Formula  Space group  System  Theory  Remark  Result
reaction CoCp2* + O* → Co(cyclo[CCHCHCHCH])(Cp)* + OH* on Co(0001)  -  -  RPBE//rev-vdW-DF2  this method puts whole depositions too far uphill  reaction energy at infinite separation of the adsorbed species -0.24 eV
organosilicate glass (SiCOH) with two methyl groups to three Si (modelled as Si27C18O45H54)  -  one He atom, at one cell's lowest site, centred 2.35 Å from the nearest atom of the undisturbed glass, closest contact He to H 2.47 Å  r2SCAN on r2SCAN+rVV10 geometries  not checked against measurements; the glass is a bond-switching model  E$_{sol}$ (vs. free gas, < 0 if bound) 0.01 eV
adlayer of Cp on Si-terminated tetragonal WSi2(112)  -  in-plane cell area 1.24 nm²  rev-vdW-DF2  not checked against measurements; the surface itself rearranges; a forced packing, past saturation  average formation energy per adsorbate at a coverage of 5.6 nm⁻², relative to gas-phase CH$_4$ and H$_2$ 5.82 eV; average formation energy per adsorbate at a coverage of 6.4 nm⁻², relative to gas-phase CH$_4$ and H$_2$ 6.35 eV
CuAl2  I4/mcm  0.2 at.% excess Cu  PBEsol + transition-state theory with r2SCAN vibrations  the same calculation in r2SCAN missed its lab check on diffusion in compounds; a lower path may exist  activation energy for net-transport (non-tracer) diffusion of Cu in the basal plane at 300 °C 1.99 eV; base-10 logarithm of the in-plane (basal) diffusion coefficient of Cu for net transport rather than tracer motion, in cm²/s, at 100 °C -28.2; base-10 logarithm of the in-plane (basal) diffusion coefficient of Cu for net transport rather than tracer motion, in cm²/s, at 300 °C -19.0; base-10 logarithm of the in-plane (basal) diffusion coefficient of Cu for net transport rather than tracer motion, in cm²/s, at 400 °C -16.4